{"formula": "Fe2MnNi5", "sg": "Pmmm", "xc": "SevenNet-0 (machine-learned potential)", "bulk modulus [GPa]": 143}
{"formula": "InFeRuNb", "sg": "F-43m", "xc": "GGA-PBEsol", "bulk modulus [GPa]": 222}
{"formula": "CdNi2Al", "sg": "P4/mmm", "xc": "GGA-PBEsol", "bulk modulus [GPa]": 149}
{"formula": "Sn2AsP", "sg": "Amm2", "xc": "PET-MAD-S 1.6 (machine-learned potential)", "bulk modulus [GPa]": 62}